KSe in Immm, No. 71, temperature: 600, doping: 21
functional: a constant relaxation time in r2SCAN with spin-orbit coupling
S (n-type, 10²¹ cm⁻³, 600 K, constant τ): -109 μV K⁻¹
thermoelectric power for 10²¹ holes/cm³ at 600 K assuming a constant relaxation time: 107 μV K⁻¹